Simulation summary

Calculations on Sc(IO3)3 [R-3] with r2SCAN+rVV10 yield a highest phonon frequency of 876 cm-1, a highest longitudinal phonon frequency at gamma of 864 cm-1, a mean phonon frequency of 357 cm-1, a Debye temperature of the mean phonon frequency of 684 K, a widest phonon gap of 249 cm-1 and a zero point energy of 66.3 meV/atom.
With r2SCAN, we obtain for hexagonal copper hydride (CuH) [P6_3mc] a highest phonon frequency of 1200 cm-1, a mean phonon frequency of 601 cm-1, a Debye temperature of the mean phonon frequency of 1154 K, a widest phonon gap of 739 cm-1, a zero point energy of 111.8 meV/atom and an isochoric specific heat at 298 K of 0.432 J/(g K).
With r2SCAN+rVV10, we obtain for orthorhombic MgBeTe2 [Pmn2_1] a highest phonon frequency of 475 cm-1, a highest longitudinal phonon frequency at gamma of 475 cm-1, a mean phonon frequency of 213 cm-1, a Debye temperature of the mean phonon frequency of 408 K, a widest phonon gap of 101 cm-1 and a zero point energy of 39.6 meV/atom.
Calculations on RhSbS3 [Pnma] with r2SCAN yield a highest phonon frequency of 363 cm-1, a mean phonon frequency of 223 cm-1, a Debye temperature of the mean phonon frequency of 428 K, a widest phonon gap of 12 cm-1, a zero point energy of 41.5 meV/atom and an isochoric specific heat at 298 K of 0.348 J/(g K).
Calculations on rhombohedral Sc3VO6 [R-3] with r2SCAN+U yield a highest phonon frequency of 720 cm-1, a highest longitudinal phonon frequency at gamma of 714 cm-1, a mean phonon frequency of 371 cm-1, a Debye temperature of the mean phonon frequency of 712 K, a widest phonon gap of 16 cm-1 and a zero point energy of 69.1 meV/atom.
Calculations on LaY3O6 [C2] with r2SCAN yield a highest phonon frequency of 603 cm-1, a highest longitudinal phonon frequency at gamma of 603 cm-1, a mean phonon frequency of 302 cm-1, a Debye temperature of the mean phonon frequency of 578 K, a widest phonon gap of 33 cm-1 and a zero point energy of 56.1 meV/atom.
Calculations on ScInF6 [R-3] with r2SCAN yield a highest phonon frequency of 644 cm-1, a highest longitudinal phonon frequency at gamma of 644 cm-1, a mean phonon frequency of 271 cm-1, a Debye temperature of the mean phonon frequency of 521 K, a widest phonon gap of 55 cm-1 and a zero point energy of 50.5 meV/atom.
Calculations on rhombohedral bismuth scandate (BiScO3) [R-3] with r2SCAN yield a highest phonon frequency of 629 cm-1, a highest longitudinal phonon frequency at gamma of 629 cm-1, a mean phonon frequency of 290 cm-1, a Debye temperature of the mean phonon frequency of 556 K, a widest phonon gap of 0 cm-1 and a zero point energy of 53.9 meV/atom.
Calculations on Li2MgSiO4 [P21/c] with r2SCAN yield a highest phonon frequency of 1042 cm-1, a highest longitudinal phonon frequency at gamma of 1042 cm-1, a mean phonon frequency of 470 cm-1, a Debye temperature of the mean phonon frequency of 902 K, a widest phonon gap of 176 cm-1 and a zero point energy of 87.5 meV/atom.
Calculations on orthorhombic Hg2GeO4 [Fddd] with r2SCAN+rVV10 yield a highest phonon frequency of 796 cm-1, a highest longitudinal phonon frequency at gamma of 796 cm-1, a mean phonon frequency of 310 cm-1, a Debye temperature of the mean phonon frequency of 595 K, a widest phonon gap of 204 cm-1 and a zero point energy of 57.7 meV/atom.
With r2SCAN, we obtain for orthorhombic Na3B3O5(OH)2 [Pnma] a highest phonon frequency of 3421 cm-1, a highest longitudinal phonon frequency at gamma of 3421 cm-1, a mean phonon frequency of 691 cm-1, a Debye temperature of the mean phonon frequency of 1327 K, a widest phonon gap of 1764 cm-1 and a zero point energy of 128.6 meV/atom.
Calculations on monoclinic potassium pyrosulfate (K2S2O7) [C2/c] with r2SCAN yield a highest phonon frequency of 1344 cm-1, a highest longitudinal phonon frequency at gamma of 1344 cm-1, a mean phonon frequency of 463 cm-1, a Debye temperature of the mean phonon frequency of 887 K, a widest phonon gap of 244 cm-1 and a zero point energy of 86.0 meV/atom.
With r2SCAN, we obtain for monoclinic YSb3O9 [P2_1/m] a highest phonon frequency of 908 cm-1, a highest longitudinal phonon frequency at gamma of 908 cm-1, a mean phonon frequency of 393 cm-1, a Debye temperature of the mean phonon frequency of 754 K, a widest phonon gap of 12 cm-1 and a zero point energy of 73.1 meV/atom.
With r2SCAN, we obtain for 2H-LiNbS2 a highest phonon frequency of 460 cm-1, a mean phonon frequency of 275 cm-1, a Debye temperature of the mean phonon frequency of 527 K, a widest phonon gap of 0 cm-1, a zero point energy of 51.1 meV/atom and an isochoric specific heat at 298 K of 0.522 J/(g K).
With r2SCAN+rVV10, we obtain for monoclinic Rb3GdI4Br2 [C2] a highest phonon frequency of 166 cm-1 and a highest longitudinal phonon frequency at gamma of 166 cm-1.
Calculations on orthorhombic potassium plumbate (K2PbO3) [Cmc2_1] with r2SCAN yield a highest phonon frequency of 617 cm-1, a highest longitudinal phonon frequency at gamma of 617 cm-1, a mean phonon frequency of 233 cm-1, a Debye temperature of the mean phonon frequency of 446 K, a widest phonon gap of 62 cm-1 and a zero point energy of 43.3 meV/atom.
Calculations on rhombohedral Bi3ScS6 [R-3] with r2SCAN+rVV10 yield a highest phonon frequency of 347 cm-1, a highest longitudinal phonon frequency at gamma of 347 cm-1, a mean phonon frequency of 165 cm-1, a Debye temperature of the mean phonon frequency of 317 K, a widest phonon gap of 0 cm-1 and a zero point energy of 30.7 meV/atom.
Calculations on cubic Zr4Pd2N [Fd-3m] with r2SCAN yield a highest phonon frequency of 466 cm-1, a mean phonon frequency of 188 cm-1, a Debye temperature of the mean phonon frequency of 360 K, a widest phonon gap of 156 cm-1, a zero point energy of 34.9 meV/atom and an isochoric specific heat at 298 K of 0.271 J/(g K).
Calculations on trigonal NiCoAsO6 [P-31c] with r2SCAN+U (remark: has imaginary modes; may be too low, without LO-TO splitting) yield a highest phonon frequency of 710 cm-1.
With r2SCAN+rVV10, we obtain for orthorhombic BaGa2Te2Se2 [Cccm] a highest phonon frequency of 267 cm-1, a mean phonon frequency of 127 cm-1, a Debye temperature of the mean phonon frequency of 243 K, a widest phonon gap of 16 cm-1, a zero point energy of 23.6 meV/atom and an isochoric specific heat at 298 K of 0.243 J/(g K).
Calculations on trigonal Cu2AlCrO4 [P-3m1] with r2SCAN+U yield a highest phonon frequency of 849 cm-1, a mean phonon frequency of 396 cm-1, a Debye temperature of the mean phonon frequency of 760 K, a widest phonon gap of 0 cm-1, a zero point energy of 73.7 meV/atom and an isochoric specific heat at 298 K of 0.535 J/(g K).
Calculations on cubic Ba4P2S [Fd-3m] with r2SCAN+rVV10 yield a highest phonon frequency of 254 cm-1, a highest longitudinal phonon frequency at gamma of 254 cm-1, a mean phonon frequency of 123 cm-1, a Debye temperature of the mean phonon frequency of 236 K, a widest phonon gap of 29 cm-1 and a zero point energy of 22.8 meV/atom.
Calculations on monoclinic BaLa2F8 [C2/m] with r2SCAN yield a highest phonon frequency of 443 cm-1, a highest longitudinal phonon frequency at gamma of 443 cm-1, a mean phonon frequency of 214 cm-1, a Debye temperature of the mean phonon frequency of 411 K, a widest phonon gap of 14 cm-1 and a zero point energy of 39.9 meV/atom.
With r2SCAN, we obtain for Sr7H12Br2 [P-6] a highest phonon frequency of 1071 cm-1, a mean phonon frequency of 510 cm-1, a Debye temperature of the mean phonon frequency of 978 K, a widest phonon gap of 364 cm-1, a zero point energy of 94.9 meV/atom and an isochoric specific heat at 298 K of 0.406 J/(g K).